Calculated properties

compound & space group & system & theory & remark & result \\
\hline
InCoS2 & R-3m & on the lattice of AuCoS2 & DFT (LDA) & - & DOS within ~0.2 eV of E$_{F}$ 0.347 states/eV per atom; mean magnitude of the group velocity on the Fermi surface 4.500 10⁵ m/s; C11 209.4 GPa; C12 117.3 GPa; C13 103.4 GPa; C33 360.7 GPa \\
Pd$_{4}$ScCa$_{2}$Ge$_{3}$ & P-4m2 & - & DFT-PBEsol & - & DOS within ~0.2 eV of E$_{F}$ 0.525 states/eV per atom; arithmetic mean of the Voigt and Reuss shear moduli 29.16 GPa; Hill-averaged Young's modulus 79.64 GPa; C11 126.1 GPa; C12 66.48 GPa; C13 93.30 GPa \\
In$_{2}$MgSe$_{4}$ & I-4 & - & HSE03 & doubtful: it includes the strain energy of another functional's geometry & energy difference ΔE with respect to the R-3m phase 0.09 meV atom⁻¹ \\
PtN$_{2}$O$_{2}$ & R-3m & - & MACE-MPA-0+D3(BJ) (machine-learned potential) & doubtful: it relaxed to a cell whose proportions differ from the given one's by over 8% & arithmetic mean of the Voigt and Reuss shear moduli 28.65 GPa; Hill-averaged Young's modulus 72.57 GPa; C11 193.9 GPa; C12 65.00 GPa; C13 2.07 GPa; C33 54.33 GPa \\